- TaW4Ir5 [P4/mmm], neutral tungsten vacancy (site 2 of 2), supercell of 40 atoms: DFT-PBEsol electronic DOS in a window of about ±0.4 eV centered on the Fermi energy 0.616 states/eV per atom
- LaNi3Cu2 [P6/mmm], manganese-on-copper substitution, sublattice concentration 1/12: DFT-r2SCAN electronic DOS in a window of about ±0.4 eV centered on the Fermi energy 0.635 states/eV per atom, spin polarization near the Fermi level -13.79 %, net spin magnetisation per cell 5.321 μB, maximum site-projected spin moment 3.714 μB
- Ir16Al15Co [Fm-3m]: DFT-r2SCAN electronic DOS in a window of about ±0.4 eV centered on the Fermi energy 0.200 states/eV per atom, spin polarization near the Fermi level -0.71 %, maximum site-projected spin moment 2.126 μB
- Sc2MoAl3 [R-3m], niobium-on-scandium substitution, sublattice concentration 1/16: GAM electronic DOS in a window of about ±0.4 eV centered on the Fermi energy 0.717 states/eV per atom
- Rh (elemental rhodium), substitutional nickel, sublattice concentration 1/27: DFT-PBEsol electronic DOS in a window of about ±0.4 eV centered on the Fermi energy 1.415 states/eV per atom
- RhIr2Te6 [C2/m], Bi substituting for Ir, 1 in 12: HISS electronic DOS in a window of about ±0.4 eV centered on the Fermi energy 0.232 states/eV per atom
- Sc5AsTe5 [C2/m], neutral tellurium on the scandium site (site 1 of 3), supercell of 33 atoms: DFT (LDA) electronic DOS in a window of about ±0.4 eV centered on the Fermi energy 0.329 states/eV per atom
- SnSi3C [Imm2]: r2SCAN+SOC electronic DOS in a window of about ±0.4 eV centered on the Fermi energy 0.078 states/eV per atom